DFT (r2SCAN) predicts that the point defect V(O) (q = 0) (next to 3 Ti) in orthorhombic NbTiO4 in Pmma (24-atom supercell, elemental reference states) has an E_f of 5.66 eV.
hybrid DFT (HSE06) predicts that the point defect Sr(Ba) (q = 0) in hexagonal Au4SrBa in P6/mmm (24-atom supercell, elemental reference states) (remark: doubtful: it includes the strain energy of another functional's geometry) has an E_f of 0.13 eV.
DFT (LDA) gives the point defect O(i) (q = 0) in orthorhombic Ga3In3P4As2 in Pmm2 (24-atom supercell, elemental reference states) (remark: doubtful: it includes the strain energy of another functional's geometry) an E_f of -2.18 eV.
r2SCAN+rVV10 gives the point defect V(Al) (q = 0) (site 1 of 3) in rhombohedral Al3Ga3InN7 in R3m (42-atom supercell, elemental reference states) an E_f of 9.08 eV.
PET-OMat-S (machine-learned potential) predicts that the point defect Al(P) (q = 0) (next to 1 Al and 3 In) in monoclinic Al3In2P4Sb in Cm (30-atom supercell, elemental reference states) has an E_f of 2.77 eV.
optB88-vdW predicts that the point defect V(Zn) (q = 0) in tetragonal ZnPt2CaSi in P4/nmm (30-atom supercell, elemental reference states) (remark: doubtful: it includes the strain energy of another functional's geometry) has an E_f of 1.25 eV.
DFT-PBEsol predicts that the point defect P(As) (q = 0) in a sheet of AsP5 (supercell of 30 atoms, under arsenic-rich conditions) has an E_f of -0.30 eV.
DFT (r2SCAN) predicts that a neutral O interstitial in EuC2 in I4/mmm (24-atom cell, C-rich) has an E_f of -1.99 eV.
optB88-vdW gives the point defect V(In) (q = 0) (4-fold site) in tetragonal Sn4In3AgBa2 in P-4m2 (30-atom supercell, elemental reference states) (remark: doubtful: it includes the strain energy of another functional's geometry) an E_f of -0.22 eV.
DFT (r2SCAN) gives the point defect C(Al) (q = 0) in trigonal Al2WTa5C4 in P-3m1 (48-atom supercell, elemental reference states) an E_f of 3.92 eV.
hybrid DFT (HSE06) predicts that the point defect Vac(Mo) (q = 0) (next to 4 Mo and 12 V) in trigonal Mo3V8Hf in P3m1 (36-atom supercell, elemental reference states) (remark: doubtful: it includes the strain energy of another functional's geometry) has an E_f of 6.18 eV.
SevenNet-0 (machine-learned potential) predicts that the point defect Si(Ag) (q = 0) in orthorhombic AgBaSi in Immm (24-atom supercell, elemental reference states) has an E_f of 0.02 eV.